Computed values

| Formula | Space group | System | Functional | Result |
|---|---|---|---|---|
| Cs$_{3}$F$_{7}$Ge | P4/mbm | - | r2SCAN meta-GGA | electron density of states mass 0.56 m_e; effective density of conduction states at 300 K 1.1e+19 per cm³; distance to the next conduction band 1.10 eV; hole mass 3.1 m_e; hole density of states mass 16 m_e; effective density of valence states at 300 K 1.6e+21 per cm³ |
| GaPd$_{2}$Sc$_{4}$ | R-3m | - | r2SCAN meta-GGA | mean Bader charge (Sc) 1.47 e; mean Bader charge (Pd) -2.35 e; mean Bader charge (Ga) -1.17 e |
| NaYbCu2F8 | I422 | - | r²SCAN+U | energy above hull 0.0 meV/atom; density 5.48 g/cm³; formation energy with spin-orbit coupling -2.860 eV/atom |
| BiBr$_{4}$Gd$_{3}$O$_{4}$ | Amm2 | 155Gd Mössbauer spectrum | r²SCAN+rVV10 | mean isomer shift against a source in SmPd3 0.53 mm/s |